near-interface In vacancy at HfO$_{2}$ on In-terminated InAs(001), 3.5 Å into the InAs from interface 2, the lower cation-terminated (001) face of InAs against HfO2, at a site bonded to 4 As; HSE (remark: one site in one model); net spin polarization N↑ − N↓ in charge state -1: 0.00 μB; d$_{min}$(As–As) across the vacancy, q = -1: 3.63 Å
amorphous In-Ga-Zn oxide (In:Ga:Zn = 3:2:1), Zn atom (with a share of the trapped electrons; neighbours O at 1.96, 2.01 and 2.15 Å; nearest metal Ga at 2.70 Å; 2.2 Å from the defect) at interstitial H (charge -1; as a hydroxyl; nearest metals Zn at 2.2 Å, Zn at 2.4 Å, Zn at 2.5 Å, In at 3.0 Å and In at 3.1 Å); r²SCAN (remark: such values missed their lab check; a learned potential made the glass; the structure isn't a minimum in HSE06; it may ionize in a larger cell; metals trap two of the electrons, and in HSE06 such forms are almost never as stable as charge +1); C_Q(⁶⁷Zn): 22.7 MHz; electric field gradient asymmetry parameter: 0.39
2D α-In$_{2}$Se$_{3}$-like GaInSe$_{2}$Te with the bottom-to-top atomic sequence Se-Ga-Te-In-Se, the polar form is the one with its fourfold metal below, lowest form kept from a search in a 3×1 cell, on the polar form's lattice, space group P1; r2SCAN+rVV10 (remark: not checked against measurements; rough, as the gap is nearly or fully closed; only roughly relaxed, and may have returned to the polar or another known form); magnitude of the vacuum-level difference across it: 0.31 V; thickness measured from the bottom atomic plane to the top atomic plane: 7.60 Å
reaction intermediate for cleavage of the Si–O bond in Si(OH)F$_{2}$-OSiH$_{3}$ (SiO$_{2}$ cluster model) by HF in aqueous solution, 4 further explicit waters, etchant at 1 mol/L, associative path; at this point: adduct; ωB97M-V/SMD//B3LYP-D4; Wiberg bond index (WBI) for the Si-O bond to the departing group: 0.66; intrinsic atomic orbital (IAO) charge on the Si center: 2.00 e; intrinsic atomic orbital (IAO) charge of the departing oxygen: -1.01 e
H-passivated Si(100)-2×1 surface made up of H–Si–Si–H dimers, band of the skeletal bend at CH bonded to two C (the higher in wavenumber of 2 such; one mode per cell) at the reacting site after the step Si-H* + CoCp2 → Si-C5H5* + CoH(C5H5), 1.2 nm² cell; GGA-PBEsol (remark: not checked against measurements; the product may have lower forms; rough, from few k-points); integrated IR absorption intensity per cell, summed over both in-plane polarisations: 0.9 km/mol
H_i in a-In-W-Zn-O (In:W:Zn = 3:1:2), charge -1, with H bonded to Zn at 1.66 Å, In at 1.90 Å, and 2.80 Å from the nearest O; r²SCAN (remark: a learned potential made the glass; this method's wavenumbers just missed their lab check); top harmonic frequency among the H vibrations: 1538 1/cm; net atomic charge of H from Bader analysis: -0.41 e
amorphous Ru48Al12N40, melt-quenched; GGA-PBEsol (remark: some light atoms bonded to each other; not fully relaxed; a learned potential made the glass); typical Al–Al nearest-neighbor distance: 3.03 Å; characteristic distance from Al to its nearest N neighbour: 1.87 Å; characteristic distance from Al to its nearest Ru neighbour: 2.65 Å; typical N–N nearest-neighbor distance: 2.72 Å; characteristic distance from N to its nearest Ru neighbour: 1.95 Å; typical Ru–Ru nearest-neighbor distance: 2.59 Å
amorphous mixed oxide of indium, gallium and zinc in the atomic proportions 1:4:1, Ga atom (with a share of the trapped electrons; neighbours O at 1.86, 1.93 and 2.08 Å; nearest metal Ga at 2.42 Å; 3.12 Å from the defect) at an O vacancy holding one H (charge -1; as H on metal; the missing O was bonded to 2 Ga; nearest metals Ga at 1.9 Å, Ga at 2.3 Å, Zn at 2.6 Å, Ga at 2.9 Å and Zn at 3.0 Å); r²SCAN (remark: such values missed their lab check; a learned potential made the glass; metals trap two of the electrons, and in HSE06 such forms are almost never as stable as charge +1); ⁷¹Ga C_Q: 35.2 MHz; electric field gradient asymmetry parameter: 0.34
lone Pb ad-atom on Rh(111); transition-state theory on PBEsol (remark: the same calculation in r2SCAN+rVV10 missed its lab check on barriers; only a scale, as the barrier is under 3 kT); hopping rate per path in the easiest direction at 100 °C: 6.6e+10 s⁻¹; hopping rate per path in the easiest direction at 250 °C: 1.4e+11 s⁻¹; hopping rate per path in the easiest direction at 400 °C: 2.1e+11 s⁻¹
hexagonal La2O3 (P-3m1), Al on La's site next to N on O's site, in its lowest form at each charge; HSE (remark: the supercell may bias an open shell's anisotropy; not checked against measurements); algebraically smallest eigenvalue of P$_{ij}$, the elastic dipole tensor, in the +4 charge state with E$_{F}$ at the valence-band edge (positive if the crystal expands): 1.7 eV; middle eigenvalue of the elastic dipole tensor, charge state +4, E$_{F}$ at the valence band maximum (positive for lattice expansion): 6.8 eV; largest principal value of the elastic dipole tensor in charge state +4 with the Fermi level at the VBM (positive for lattice expansion): 15.3 eV
quartz (SiO$_{2}$) (P3$_{2}$21, no. 154), tin-phosphorus pair (Sn$_{Si}$–P$_{Si}$), charge 0, spin 1/2, about C1 symmetry, nucleus: O with 2 Si at 1.61 to 1.62 Å, 3.33 Å from the atom with the most spin; DD-PBE0 on HSE06 geometries; a$_{iso}$(¹⁷O): -18.1 MHz; anisotropic part b of the ¹⁷O hyperfine interaction (A∥ = a$_{iso}$ + 2b): -1.99 MHz; ¹⁷O NQCC: -5.54 MHz; spin-up minus spin-down electron count in the atom's Voronoi cell: 0.036 electrons
pristine (001) facet of m-HfO$_{2}$, F atom (in BF2; bonded to B) of reacted BF3 (split into BF2 (on Hf and O) and F (on Hf)), coverage 0.95 per nm²; r2SCAN on r2SCAN+rVV10 geometries (remark: the surface is metastable, as it has a lower form; other products may be lower); Bader charge on F in the ground state: -0.83 e; Bader charge of F with the core hole (hole charge included): 0.00 e; core-hole-induced increase in the adsorbate's Bader electron count (overestimates CT): 0.19
trigonal N1 Ta2 (P$\bar{3}$1m, no. 162), gallium diffusing by the vacancy mechanism, on Ta's site, paired with a vacancy of Ta; PBEsol on r2SCAN geometries (remark: not checked against measurements; activation energies built on it missed their lab check); in-plane migration barrier, (001) plane: 3.84 eV; upper bound on the migration barrier for three-dimensional diffusion: 3.95 eV; peak energy of the highest impurity–vacancy exchange step, measured from the most strongly bound impurity–vacancy pair: 3.35 eV
CdTe (F-43m) with Cu on 3.12% of the Cd sites (4.5×10²⁰ cm⁻³), periodic array of neutral dopants, at the undoped r2SCAN+rVV10 lattice, no spin-orbit coupling; r²SCAN (remark: the same calculation in HSE06 missed its lab check); shift of the absorption edge to higher energy: 0.118 eV
W-site Li in amorphous W$_{39}$Si$_{23}$N$_{38}$, mean over sites; r²SCAN (remark: not checked against measurements; a learned potential made the glass; some hops differ from the host atom's; sites were chosen for an easy hop of the host's atom); dopant–vacancy pair binding energy, adjacent W vacancy, positive if attractive: -0.06 eV; relative activation energy for vacancy hopping vs W (barrier difference less binding): -1.32 eV
Ge4SeS3 (P-1), Sc on Ge's site, an ordered alloy, on the 2i site with 3 S neighbours at a mean 2.44 Å; r2SCAN+rVV10; scandium Bader net charge at a total defect charge of +1: 1.84 e
hydroxylated ($\bar{1}$11) face of monoclinic-phase ZrO$_{2}$ bearing 4.5 bridging OH groups per square nanometer, F atom (bonded to B) of intact adsorbed BF3, coverage 0.75 per nm²; r2SCAN ΔSCF on r2SCAN+rVV10 geometries (remark: its lab check passed, but had no case like this; a bond of the surface opens); F 1s core-level binding energy (CLBE, from the surface's pre-adsorption vacuum level, aligned to one measured peak): 691.31 eV
tetragonal N2 Ta1 Ti1 (I4$_{1}$/amd, no. 141), substitutional tin on the nitrogen site (Sn$_{N}$), an ordered alloy; RPBE on r2SCAN geometries (remark: not checked against measurements); defect formation energy of dissolved Sn, chemical potentials set by bulk Sn and N$_{2}$: 9.78 eV
O interstitial close to the Si(001)/Si$_{4}$O$_{5}$N$_{2}$ interface, 0.1 Å into the amorphous Si4O5N2 from interface 1, bonded to 2 Si at charge 0, bonded to 2 Si at charge -2; HSE (remark: one site in one model; one charge is only metastable; its rebonding leaves an atom further out short of a bond; this method missed its lab check; includes rebonding); mass-weighted structural difference between the equilibrium geometries in charge states 0 and -1: 13.6 amu^½ Å
gaseous CrCpF, name: (cyclopentadienyl)fluorochromium; ωB97M-V without VV10//ωB97X-D3(BJ); permanent dipole moment: 3.02 D
orthorhombic Si2 Zr1 (Cmcm, no. 63), one Ar atom captured by the Zr monovacancy, Ar next to 10 Si; r²SCAN; partial charge on argon from Bader analysis: -0.24 e; volume of the Ar atom's Bader basin: 15.7 Å^3
Br/Mo(211) with 12.4 Br atoms nm⁻² adsorbed on the originally clean surface, reaction 1/2 Br2(g) → Br(surface), 0.97 nm² cell; rev-vdW-DF2//r2SCAN+rVV10 (remark: r2SCAN+rVV10 missed its lab check; a rebuilt layer, which a real surface needn't reach; r2SCAN+rVV10's magnetism here may be an artefact); ΔE$_{r}$ averaged over coverage from 0 to this value: -1.89 eV; mean ΔE$_{rxn}$ from 8.3 nm⁻² up to this coverage: -0.35 eV
zircon-type HfSiO$_{4}$, vacancy-phosphorus pair (V$_{Hf}$–P$_{Si}$), charge 0, spin 1/2, about C1 symmetry, nucleus: O with 1 Si at 1.63 Å and 2 Hf at 2.11 to 2.26 Å, 2.85 Å from the atom with the most spin; PBEsol on HSE06 geometries (remark: this charge is never the stable one); a$_{iso}$(¹⁷O): -2.55 MHz; anisotropic part b of the ¹⁷O hyperfine interaction (A∥ = a$_{iso}$ + 2b): -4.05 MHz; ¹⁷O NQCC: 2.53 MHz; spin-up minus spin-down electron count in the atom's Voronoi cell: 0.024 electrons
ZnF2(110) with one added ZnF2 unit, ligand transfer F* + AlCl(CH3)2 → CH3* + AlFCl(CH3), which hands CH3 to the added Zn atom (originally bonded to 5 F), 1.65 nm² cell; RPBE//r2SCAN+rVV10 (remark: not checked against measurements); adsorption energy before reaction (negative if bound): -1.10 eV